Simulation summary

tetragonal Ag2GaScS4 (I-4) by r2SCAN => ΔEf -0.96 eV/atom
hexagonal LiSnN (P6_3mc) by HSE06 => cell volume per atom 15.1 Å^3/atom
CdGe4Te5 (I4/mmm) by optB88-vdW (remark: doubtful: it includes the strain energy of another functional's geometry) => ΔEf -0.16 eV/atom
orthorhombic Mo2PdSi3 (Amm2) by SevenNet-l3i5 (machine-learned potential) (remark: doubtful: the cell is unstable against strain in DFT) => bulk modulus K 179 GPa
BaPbSe2 (P63/mmc) by SCAN => electron effective mass m* 0.24 m₀
monoclinic CsHF (C2/m), +1.5% uniaxial strain along [100] by CAM-B3LYP => calculated band gap Eg 10.29 eV
monoclinic PoTeCl2 (C2/m) by optPBE-vdW => electron effective mass m* 0.20 m₀
tetragonal AgZnPO4 (I-4) by PBEsol => ΔEf -1.64 eV/atom
tetragonal CaAgAsO4 (I-4) by B1WC => cell volume per atom 17.6 Å^3/atom
tetragonal Sc2VMoGa2 (P-4m2) by PBEsol+DMFT => largest paramagnetic-state d-shell local moment at long times 0.300 μB, max. instantaneous d moment 1.884 μB, quasiparticle mass enhancement factor m*/mb 1.085
tetragonal KCd2InSe4 (I-42m), +2% biaxial strain in the (001) plane by HSE06 (remark: doubtful: it relaxed to a cell whose proportions differ from the given one's by over 8%; without LO-TO splitting) => highest phonon wavenumber at q = 0 (without LO–TO splitting) 213 cm^-1
cubic ordered Mg0.75Zn0.25Te (P-43m) by r2SCAN => static dielectric constant 8.1
monoclinic BaSnHgO2Cl2 (Cm) by r2SCAN => cell volume per atom 23.2 Å^3/atom
tetragonal SrCuSbF (P4/nmm) by PET-MAD-S 1.6 (machine-learned potential) => GH 25.19 GPa, isotropic Young's modulus in the Voigt–Reuss–Hill (VRH) scheme 65.77 GPa, second-order elastic constant C11 83.82 GPa, second-order elastic constant C12 47.72 GPa, second-order elastic constant C13 45.60 GPa, second-order elastic constant C33 66.67 GPa
BaZnSi3 (I-4m2) by r2SCAN => cell volume per atom 20.6 Å^3/atom
Ta3Au (Cmmm) by r2SCAN => electron-phonon mass enhancement parameter λ 0.558, electronic mean free path at T = 300 K 5.145 nm
BaCa (Cmmm) by r2SCAN => electron-phonon resistivity at 300 K 60.5 μΩ cm
tetragonal ordered Ba0.5Ca0.5Si2 (I-4m2) by SOGGA => cell volume per atom 21.9 Å^3/atom
tetragonal Ti2RhNi (P4/mmm) by PBEsol => volumetric mass density 7.764 g/cm^3, mean nearest-neighbor separation 2.596 Å, unit-cell edge length a 2.958 Å, lattice constant c 6.289 Å, mean distance d_avg of the 8 nearest atoms from the Ti site 2.617 Å
monoclinic YSeO3F (P2_1/m), +1.5% uniaxial strain along [100], other dimensions held by SCAN0 => calculated band gap Eg 6.48 eV
cubic MoRuNiAl (F-43m) by WC => net magnetic moment μ 0.18 Bohr magnetons per atom
cubic Rb2LiIrF6 (Fm-3m) by LDA => cell volume per atom 13.0 Å^3/atom
rhombohedral ordered Al0.5Ga0.5N (R3m) by PBEsol => calculated band gap Eg 2.51 eV
Y2AsPSe8 (C2) by rVV10 (remark: doubtful) => hole effective mass (harmonic mean over directions) 1.128 m₀